Computed values

Formula & Symmetry & System & Functional & Remark & Result \\
\hline
MgVO$_3$ (magnesium vanadium oxide) & Cmcm & Cd$_{\mathrm{V}}$ center, site fraction 1/8 & HSE06 & - & calculated widest band gap in the vicinity of the Fermi level 2.544 eV; calculated energy separation between the highest filled and lowest empty states 2.544 eV; net spin magnetization integrated over the cell 5 Bohr magnetons; maximum local spin moment 0.799 Bohr magnetons \\
Cd3 Mg2 S4 Se1 & R3m & (11-20) surface plane, slab thickness = 4.1 Å & MS-PBEl & doubtful: it includes the strain energy of another functional's geometry & surface formation energy 0.31 J/m² \\
Ti2Cr2C3N & R-3m & (11-20) surface, 5.9 Å film & HISS & - & work function Φ 4.04 eV \\
La$_2$PbI$_2$ (lanthanum lead iodide) & R-3m & neutral I$_{\mathrm{Pb}}$ center, 35 atoms per supercell, pure elements as reference & rVV10 & - & E$_f$ -1.41 eV \\
C1 Hf3 Si1 Ta1 & Aem2 & - & r2SCAN & - & cell volume per atom 16.0 Å^3/atom \\
Sb2 Sc3 Te1 & P6$_3$/mmc & - & r2SCAN & - & DOS within ~0.4 eV of E$_F$ 0.405 states/eV per atom \\
intermetallic Lu$_2$Pt & Pnma & (001) surface plane, slab thickness = 12.7 Å & N12 & doubtful: it includes the strain energy of another functional's geometry & surface formation energy 1.27 J/m² \\
La$_5$YAs$_6$ (lanthanum yttrium arsenide) & C2/m & (010) surface plane, slab thickness = 6.4 Å & HSE06 & doubtful: it includes the strain energy of another functional's geometry & surface formation energy 1.29 J/m² \\
Pd$_2$Te$_3$ (palladium telluride) & R-3m & (11-20) surface plane, slab thickness = 8.1 Å & optPBE-vdW & doubtful: it includes the strain energy of another functional's geometry & surface formation energy 0.70 J/m² \\
intermetallic CaCu$_2$Zn$_2$ & I4/mmm & - & vdW-DF & - & DOS within ~0.4 eV of E$_F$ 0.442 states/eV per atom \\
YBiO$_3$ (yttrium bismuth oxide) & C2/c & Pb$_{\mathrm{Bi}}$ center, site fraction 1/8 & PBEsol & - & net spin magnetization integrated over the cell 1 Bohr magnetons; maximum local spin moment 0.169 Bohr magnetons \\
La$_3$YO$_6$ (lanthanum yttrium oxide) & R-3 & N$_{\mathrm{O}}$ center (site 1 of 2), site fraction 1/24 & HSE06 & - & energy of substitution 5.70 eV \\
intermetallic IrCo$_2$Ni & P-6m2 & (11-20) surface plane, slab thickness = 5.2 Å & PET-OMat-S (machine-learned potential) & - & surface formation energy 2.53 J/m² \\
SrPt2In2 & P-1 & Ga substituting for In (4-fold site), 1 in 12 & PBEsol & - & energy of substitution -0.20 eV \\
SrRh2SiGe & P4/nmm & (110) surface, 6.3 Å film & r2SCAN & - & work function Φ 3.62 eV \\
intermetallic CoPt$_2$Al$_4$ & R-3m & (0001) surface plane, slab thickness = 13.5 Å & PBEsol & - & DOS within ~0.2 eV of E$_F$ 0.160 states/eV per atom \\
intermetallic LaPdAuSn$_2$ & P2$_1$/m & (010) surface plane, slab thickness = 9.2 Å & HSE06 & - & work function Φ 4.16 eV \\
rubidium potassium sodium arsenide (RbK3Na2As2) & P3m1, #156 & (11-20) slab, 5.3 Å thick & PBEsol & - & ionisation energy 2.31 eV \\
La6Ga2NO & Fm-3m & neutral La interstitial, 30-atom cell & PBEsol & - & DOS within ~0.4 eV of E$_F$ 0.724 states/eV per atom \\
intermetallic Nb$_3$W & R-3m & - & HSE06 & - & DOS within ~0.4 eV of E$_F$ 0.941 states/eV per atom \\
Sc$_2$Ir$_6$B (scandium iridium boride) & Fm-3m & - & PET-OMAD-S (machine-learned potential) & - & bulk modulus B$_0$ 250 GPa \\
intermetallic La$_3$Zn$_2$Sn$_2$ & Immm & - & r2SCAN & - & lattice parameter a 4.473 angstrom; cell parameter along the b axis 4.632 angstrom; unit cell dimension c 19.38 angstrom \\
S1 Se2 Te1 Zr2 & Cm & - & rVV10 & - & formation energy from the elements -1.28 eV/atom \\
YNiGa & Pnma & (010) surface, 8.5 Å film & r2SCAN & - & surface formation energy 1.47 J/m² \\
C1 Hf2 N1 & R3m & neutral V$_{\mathrm{Hf}}$ center (next to 1 C and 3 N), 28 atoms per supercell, pure elements as reference & r²SCAN+SOC & doubtful: it includes the strain energy of another functional's geometry & E$_f$ 3.89 eV \\
intermetallic Zr$_8$Bi & I4/mmm & (001) surface plane, slab thickness = 4.2 Å & HSE06 & doubtful: it includes the strain energy of another functional's geometry & surface formation energy 1.40 J/m² \\
Pt2 S2 Se1 Te1 & P3m1 & As$_{\mathrm{Te}}$ center (site 2 of 2), site fraction 1/6 & HSE06+D3(BJ) & doubtful: it relaxed to a cell whose proportions differ from the given one's by over 8% & energy of substitution -0.34 eV \\
intermetallic Nb$_7$Mo & P4/mmm & neutral Mo$_{\mathrm{Nb}}$ center (site 1 of 4), Mo-rich environment, 32 atoms per supercell & r2SCAN & - & E$_f$ -0.24 eV \\
Cd$_4$ZnS$_5$ (cadmium zinc sulfide) & I-4 & As$_{\mathrm{S}}$ center (next to 4 Cd), site fraction 1/15 & HSE06 & - & calculated widest band gap in the vicinity of the Fermi level 1.036 eV; calculated energy separation between the highest filled and lowest empty states 0.574 eV; net spin magnetization integrated over the cell 1 Bohr magnetons; maximum local spin moment 0.304 Bohr magnetons \\
LaYAu4 & - & (101) film, about 10 Å thick, with Ag for the outermost Au & HSEsol+SOC & - & DOS within ~0.2 eV of E$_F$ 0.413 states/eV per atom \\
MgScAu2 & P63/mmc & - & r2SCAN & - & DOS within ~0.2 eV of E$_F$ 0.613 states/eV per atom \\
Hf2ZrNi & Pnma & - & BEEF-vdW & doubtful: it includes the strain energy of another functional's geometry & formation energy from the elements -0.22 eV/atom \\